Simulation summary

Compound & Space group & System & Method & Remark & Result \\
\hline
B2 RuSi & - & crystal structure from r2SCAN & r2SCAN + spin-orbit coupling + Boltzmann transport with a constant mean free path & the same calculation in r2SCAN missed its lab check; the mean Hall coefficient's sign depends on the scattering that is assumed & ordinary weak-field Hall coefficient at 295 K (negative if electron-like) -3.49 ×10⁻¹⁰ m³/C \\
hexagonal AuLaGe & P6$_3$mc, no. 186 & crystal structure from r2SCAN & r2SCAN + spin-orbit coupling + Boltzmann transport with a constant mean free path & the same calculation in r2SCAN missed its lab check; the mean Hall coefficient's sign depends on the scattering that is assumed; so anisotropic that a polycrystal's value can lie far from the mean & ordinary weak-field Hall coefficient at 295 K (negative if electron-like) (field along a) -14.8 ×10⁻¹⁰ m³/C; ordinary weak-field Hall coefficient at 295 K (negative if electron-like) (field along c) -3.94 ×10⁻¹⁰ m³/C; ordinary weak-field Hall coefficient at 295 K (negative if electron-like) (averaged over directions) -11.2 ×10⁻¹⁰ m³/C \\
B2 OsZr & - & crystal structure from r2SCAN & r2SCAN + Boltzmann transport with a constant mean free path & this method missed its lab check & ordinary weak-field Hall coefficient at 295 K (negative if electron-like) 3.40 ×10⁻¹⁰ m³/C \\
trigonal Ti$_3$O & P$\bar{3}$1c, no. 163 & crystal structure from r2SCAN & r2SCAN + Boltzmann transport with a constant relaxation time & this method missed its lab check on Hall coefficients for a constant mean free path; the mean Hall coefficient's sign depends on the scattering that is assumed; so anisotropic that a polycrystal's value can lie far from the mean & ordinary weak-field Hall coefficient at 295 K (negative if electron-like) (field along a) -5.85 ×10⁻¹⁰ m³/C; ordinary weak-field Hall coefficient at 295 K (negative if electron-like) (field along c) 11.1 ×10⁻¹⁰ m³/C; ordinary weak-field Hall coefficient at 295 K (negative if electron-like) (averaged over directions) -0.199 ×10⁻¹⁰ m³/C \\
cubic AuLi$_3$ & Fm$\bar{3}$m, no. 225 & crystal structure from r2SCAN & HSE06 + Boltzmann transport with a constant relaxation time & the same calculation in r2SCAN missed its lab check on Hall coefficients for a constant mean free path; the lattice has imaginary phonons at 295 K in one or more functionals; the mean Hall coefficient's sign depends on the scattering that is assumed & ordinary weak-field Hall coefficient at 295 K (negative if electron-like) 0.590 ×10⁻¹⁰ m³/C \\
orthorhombic PdY & Cmcm, no. 63 & relaxed using the r2SCAN functional, a the shortest axis and b the longest & r2SCAN + spin-orbit coupling + Boltzmann transport with a constant mean free path & the same calculation in r2SCAN missed its lab check; the mean Hall coefficient's sign depends on the scattering that is assumed; so anisotropic that a polycrystal's value can lie far from the mean & ordinary weak-field Hall coefficient at 295 K (negative if electron-like) (field along a) -0.124 ×10⁻¹⁰ m³/C; ordinary weak-field Hall coefficient at 295 K (negative if electron-like) (field along b) 0.456 ×10⁻¹⁰ m³/C; ordinary weak-field Hall coefficient at 295 K (negative if electron-like) (field along c) 0.192 ×10⁻¹⁰ m³/C; ordinary weak-field Hall coefficient at 295 K (negative if electron-like) (averaged over directions) 0.175 ×10⁻¹⁰ m³/C \\
orthorhombic Ga$_3$Rh & Cmcm, no. 63 & relaxed using the r2SCAN functional, a the shortest axis and b the longest & PBEsol + Boltzmann transport with a constant mean free path & the same calculation in r2SCAN missed its lab check & ordinary weak-field Hall coefficient at 295 K (negative if electron-like) (field along a) 4.13 ×10⁻¹⁰ m³/C; ordinary weak-field Hall coefficient at 295 K (negative if electron-like) (field along b) 1.48 ×10⁻¹⁰ m³/C; ordinary weak-field Hall coefficient at 295 K (negative if electron-like) (field along c) 1.45 ×10⁻¹⁰ m³/C; ordinary weak-field Hall coefficient at 295 K (negative if electron-like) (averaged over directions) 2.35 ×10⁻¹⁰ m³/C \\
orthorhombic Re$_2$P & Pnma, no. 62 & structure optimized with r2SCAN, axes chosen so that c > a > b & HSE06 + Boltzmann transport with a constant mean free path & the same calculation in r2SCAN missed its lab check & ordinary weak-field Hall coefficient at 295 K (negative if electron-like) (field along a) -1.56 ×10⁻¹⁰ m³/C; ordinary weak-field Hall coefficient at 295 K (negative if electron-like) (field along b) -1.72 ×10⁻¹⁰ m³/C; ordinary weak-field Hall coefficient at 295 K (negative if electron-like) (field along c) 0.609 ×10⁻¹⁰ m³/C; ordinary weak-field Hall coefficient at 295 K (negative if electron-like) (averaged over directions) -0.893 ×10⁻¹⁰ m³/C \\
beta-MgAgSb & P4/nmm & r2SCAN structure & HSE06 + Boltzmann transport with a constant mean free path & the same calculation in r2SCAN missed its lab check & ordinary weak-field Hall coefficient at 295 K (negative if electron-like) (field along a) 13.4 ×10⁻¹⁰ m³/C; ordinary weak-field Hall coefficient at 295 K (negative if electron-like) (field along c) 5.42 ×10⁻¹⁰ m³/C; ordinary weak-field Hall coefficient at 295 K (negative if electron-like) (averaged over directions) 10.8 ×10⁻¹⁰ m³/C \\
D0c AlPt$_3$ & - & crystal structure from r2SCAN & r2SCAN + Boltzmann transport with a constant relaxation time & this method missed its lab check on Hall coefficients for a constant mean free path; the lattice has imaginary phonons at 295 K in one or more functionals; the mean Hall coefficient's sign depends on the scattering that is assumed & ordinary weak-field Hall coefficient at 295 K (negative if electron-like) (field along a) 0.643 ×10⁻¹⁰ m³/C; ordinary weak-field Hall coefficient at 295 K (negative if electron-like) (field along c) 2.46 ×10⁻¹⁰ m³/C; ordinary weak-field Hall coefficient at 295 K (negative if electron-like) (averaged over directions) 1.25 ×10⁻¹⁰ m³/C \\
Heusler Pd2ScAl & Fm-3m & r2SCAN structure & LAK + Boltzmann transport with a constant relaxation time & the same calculation in r2SCAN missed its lab check on Hall coefficients for a constant mean free path; the lattice has imaginary phonons at 295 K in one or more functionals & ordinary weak-field Hall coefficient at 295 K (negative if electron-like) 0.659 ×10⁻¹⁰ m³/C \\
tetragonal Ag$_2$SrGe$_2$ & I4/mmm, no. 139 & crystal structure from r2SCAN & r2SCAN + Boltzmann transport with a constant mean free path & this method missed its lab check; a component's sign depends on the scattering that is assumed; the bands' parts of the mean Hall coefficient nearly cancel, so unequal scattering could change even its sign & ordinary weak-field Hall coefficient at 295 K (negative if electron-like) (field along a) 0.183 ×10⁻¹⁰ m³/C; ordinary weak-field Hall coefficient at 295 K (negative if electron-like) (field along c) -0.624 ×10⁻¹⁰ m³/C; ordinary weak-field Hall coefficient at 295 K (negative if electron-like) (averaged over directions) -0.086 ×10⁻¹⁰ m³/C \\
B11 AuTi & P4/nmm, no. 129 & - & RPBE + Boltzmann transport with electron-phonon scattering & the same calculation in r2SCAN missed its lab check on Hall coefficients for a constant mean free path; so anisotropic that a polycrystal's value can lie far from the mean & ordinary weak-field Hall coefficient at 295 K (negative if electron-like) (field along a) 0.885 ×10⁻¹⁰ m³/C; ordinary weak-field Hall coefficient at 295 K (negative if electron-like) (field along c) 1.12 ×10⁻¹⁰ m³/C; ordinary weak-field Hall coefficient at 295 K (negative if electron-like) (averaged over directions) 0.962 ×10⁻¹⁰ m³/C; phonon-limited Hall mobility at 295 K (from the means over directions) 5.6 cm²/(V s) \\
D019 Al$_3$La & - & crystal structure from r2SCAN & r2SCAN + spin-orbit coupling + Boltzmann transport with a constant relaxation time & the same calculation in r2SCAN missed its lab check on Hall coefficients for a constant mean free path; the mean Hall coefficient's sign depends on the scattering that is assumed; so anisotropic that a polycrystal's value can lie far from the mean & ordinary weak-field Hall coefficient at 295 K (negative if electron-like) (field along a) 4.98 ×10⁻¹⁰ m³/C; ordinary weak-field Hall coefficient at 295 K (negative if electron-like) (field along c) 2.58 ×10⁻¹⁰ m³/C; ordinary weak-field Hall coefficient at 295 K (negative if electron-like) (averaged over directions) 4.18 ×10⁻¹⁰ m³/C \\
cubic TaH$_2$ & Fm$\bar{3}$m, no. 225 & crystal structure from r2SCAN & HSE06 + Boltzmann transport with a constant mean free path & the same calculation in r2SCAN missed its lab check & ordinary weak-field Hall coefficient at 295 K (negative if electron-like) -1.66 ×10⁻¹⁰ m³/C \\
trigonal Cu$_4$NaS$_4$ & P$\bar{3}$m1, no. 164 & crystal structure from r2SCAN & PBEsol + Boltzmann transport with a constant mean free path & the same calculation in r2SCAN missed its lab check; so anisotropic that a polycrystal's value can lie far from the mean; numerically unsure, as it hardly conducts in one direction & ordinary weak-field Hall coefficient at 295 K (negative if electron-like) (field along a) 6.82 ×10⁻¹⁰ m³/C; ordinary weak-field Hall coefficient at 295 K (negative if electron-like) (field along c) 10.2 ×10⁻¹⁰ m³/C; ordinary weak-field Hall coefficient at 295 K (negative if electron-like) (averaged over directions) 7.96 ×10⁻¹⁰ m³/C \\
Ca2Pt2Cd & Immm & r2SCAN structure, axes a < b < c & HSE06 + Boltzmann transport with a constant mean free path & the same calculation in r2SCAN missed its lab check & ordinary weak-field Hall coefficient at 295 K (negative if electron-like) (field along a) -0.991 ×10⁻¹⁰ m³/C; ordinary weak-field Hall coefficient at 295 K (negative if electron-like) (field along b) -2.21 ×10⁻¹⁰ m³/C; ordinary weak-field Hall coefficient at 295 K (negative if electron-like) (field along c) -1.35 ×10⁻¹⁰ m³/C; ordinary weak-field Hall coefficient at 295 K (negative if electron-like) (averaged over directions) -1.52 ×10⁻¹⁰ m³/C \\
hexagonal BaTiS3 & P63/mmc & r2SCAN structure & r2SCAN + Boltzmann transport with a constant mean free path & this method missed its lab check; its Fermi surface is small, so slight doping could change this greatly; it has a gap, or nearly one, in some functional, so may be no metal; a component's sign depends on the scattering that is assumed; may not be converged; the bands' parts of the mean Hall coefficient nearly cancel, so unequal scattering could change even its sign & ordinary weak-field Hall coefficient at 295 K (negative if electron-like) (field along a) -84.7 ×10⁻¹⁰ m³/C; ordinary weak-field Hall coefficient at 295 K (negative if electron-like) (field along c) 128 ×10⁻¹⁰ m³/C; ordinary weak-field Hall coefficient at 295 K (negative if electron-like) (averaged over directions) -14.0 ×10⁻¹⁰ m³/C \\
orthorhombic AlPdY & Pnma, no. 62 & structure optimized with r2SCAN, axes chosen so that c > a > b & LAK + Boltzmann transport with a constant relaxation time & the same calculation in r2SCAN missed its lab check on Hall coefficients for a constant mean free path; a component's sign depends on the scattering that is assumed & ordinary weak-field Hall coefficient at 295 K (negative if electron-like) (field along a) 1.35 ×10⁻¹⁰ m³/C; ordinary weak-field Hall coefficient at 295 K (negative if electron-like) (field along b) -9.61 ×10⁻¹⁰ m³/C; ordinary weak-field Hall coefficient at 295 K (negative if electron-like) (field along c) 4.08 ×10⁻¹⁰ m³/C; ordinary weak-field Hall coefficient at 295 K (negative if electron-like) (averaged over directions) -1.39 ×10⁻¹⁰ m³/C \\
hexagonal Ir$_3$ScB$_4$ & P6$_3$/m, no. 176 & crystal structure from r2SCAN & LAK + Boltzmann transport with a constant mean free path & the same calculation in r2SCAN missed its lab check & ordinary weak-field Hall coefficient at 295 K (negative if electron-like) (field along a) 33.3 ×10⁻¹⁰ m³/C; ordinary weak-field Hall coefficient at 295 K (negative if electron-like) (field along c) 14.0 ×10⁻¹⁰ m³/C; ordinary weak-field Hall coefficient at 295 K (negative if electron-like) (averaged over directions) 26.8 ×10⁻¹⁰ m³/C \\
rhombohedral Bi$_3$Se$_4$ & R$\bar{3}$m, no. 166 & crystal structure from r2SCAN & HSE06 + Boltzmann transport with a constant mean free path & the same calculation in r2SCAN missed its lab check; without dispersion, so weakly bound layers or chains may lie too far apart; so anisotropic that a polycrystal's value can lie far from the mean & ordinary weak-field Hall coefficient at 295 K (negative if electron-like) (field along a) -8.09 ×10⁻¹⁰ m³/C; ordinary weak-field Hall coefficient at 295 K (negative if electron-like) (field along c) 4.52 ×10⁻¹⁰ m³/C; ordinary weak-field Hall coefficient at 295 K (negative if electron-like) (averaged over directions) -3.88 ×10⁻¹⁰ m³/C \\
hexagonal AgYSi & P$\bar{6}$2m, no. 189 & crystal structure from r2SCAN & LAK + Boltzmann transport with a constant mean free path & the same calculation in r2SCAN missed its lab check; so anisotropic that a polycrystal's value can lie far from the mean & ordinary weak-field Hall coefficient at 295 K (negative if electron-like) (field along a) -54.9 ×10⁻¹⁰ m³/C; ordinary weak-field Hall coefficient at 295 K (negative if electron-like) (field along c) 83.9 ×10⁻¹⁰ m³/C; ordinary weak-field Hall coefficient at 295 K (negative if electron-like) (averaged over directions) -8.62 ×10⁻¹⁰ m³/C \\
SrPd2P2 & I4/mmm & r2SCAN structure & PBEsol + Boltzmann transport with a constant mean free path & the same calculation in r2SCAN missed its lab check; the mean Hall coefficient's sign depends on the scattering that is assumed & ordinary weak-field Hall coefficient at 295 K (negative if electron-like) (field along a) 0.087 ×10⁻¹⁰ m³/C; ordinary weak-field Hall coefficient at 295 K (negative if electron-like) (field along c) 0.395 ×10⁻¹⁰ m³/C; ordinary weak-field Hall coefficient at 295 K (negative if electron-like) (averaged over directions) 0.189 ×10⁻¹⁰ m³/C \\
B2 BeRh & - & crystal structure from r2SCAN & r2SCAN + Boltzmann transport with a constant mean free path & this method missed its lab check & ordinary weak-field Hall coefficient at 295 K (negative if electron-like) 1.41 ×10⁻¹⁰ m³/C \\
CsCl-type PdCa & - & crystal structure from r2SCAN & HSE06 + Boltzmann transport with a constant mean free path & the same calculation in r2SCAN missed its lab check & ordinary weak-field Hall coefficient at 295 K (negative if electron-like) -1.31 ×10⁻¹⁰ m³/C \\
hexagonal Sn$_3$Sc$_5$ & P6$_3$/mcm, no. 193 & crystal structure from r2SCAN & LAK + Boltzmann transport with a constant relaxation time & the same calculation in r2SCAN missed its lab check on Hall coefficients for a constant mean free path; a component's sign depends on the scattering that is assumed & ordinary weak-field Hall coefficient at 295 K (negative if electron-like) (field along a) -7.38 ×10⁻¹⁰ m³/C; ordinary weak-field Hall coefficient at 295 K (negative if electron-like) (field along c) -0.682 ×10⁻¹⁰ m³/C; ordinary weak-field Hall coefficient at 295 K (negative if electron-like) (averaged over directions) -5.15 ×10⁻¹⁰ m³/C \\
tetragonal Cu$_4$TlS$_3$ & P4/mmm, no. 123 & crystal structure from r2SCAN & PBEsol + Boltzmann transport with a constant mean free path & the same calculation in r2SCAN missed its lab check; so anisotropic that a polycrystal's value can lie far from the mean & ordinary weak-field Hall coefficient at 295 K (negative if electron-like) (field along a) 6.05 ×10⁻¹⁰ m³/C; ordinary weak-field Hall coefficient at 295 K (negative if electron-like) (field along c) 7.55 ×10⁻¹⁰ m³/C; ordinary weak-field Hall coefficient at 295 K (negative if electron-like) (averaged over directions) 6.55 ×10⁻¹⁰ m³/C \\
cubic SnAuLi$_2$ & F$\bar{4}$3m, no. 216 & - & PBEsol + Boltzmann transport with electron-phonon scattering & the same calculation in r2SCAN missed its lab check on Hall coefficients for a constant mean free path & ordinary weak-field Hall coefficient at 295 K (negative if electron-like) 2.25 ×10⁻¹⁰ m³/C; phonon-limited Hall mobility at 295 K 23 cm²/(V s) \\
skutterudite Os$_4$LaAs$_{12}$ & - & crystal structure from r2SCAN & HSE06 + Boltzmann transport with a constant relaxation time & the same calculation in r2SCAN missed its lab check on Hall coefficients for a constant mean free path & ordinary weak-field Hall coefficient at 295 K (negative if electron-like) 15.7 ×10⁻¹⁰ m³/C \\
epsilon-NiIn & P6/mmm & - & r2SCAN + Boltzmann transport with electron-phonon scattering & this method missed its lab check on Hall coefficients for a constant mean free path; so anisotropic that a polycrystal's value can lie far from the mean & ordinary weak-field Hall coefficient at 295 K (negative if electron-like) (field along a) 1.19 ×10⁻¹⁰ m³/C; ordinary weak-field Hall coefficient at 295 K (negative if electron-like) (field along c) -7.93 ×10⁻¹⁰ m³/C; ordinary weak-field Hall coefficient at 295 K (negative if electron-like) (averaged over directions) -1.85 ×10⁻¹⁰ m³/C; phonon-limited Hall mobility at 295 K (from the means over directions) 23 cm²/(V s) \\
Li2MgPb & Fm-3m & r2SCAN structure & HSE06 + Boltzmann transport with a constant mean free path & the same calculation in r2SCAN missed its lab check; the mean Hall coefficient's sign depends on the scattering that is assumed & ordinary weak-field Hall coefficient at 295 K (negative if electron-like) 0.671 ×10⁻¹⁰ m³/C \\
B1 ScSe & - & crystal structure from r2SCAN & r2SCAN + Boltzmann transport with a constant relaxation time & this method missed its lab check on Hall coefficients for a constant mean free path; the lattice has imaginary phonons at 295 K in one or more functionals & ordinary weak-field Hall coefficient at 295 K (negative if electron-like) -2.00 ×10⁻¹⁰ m³/C \\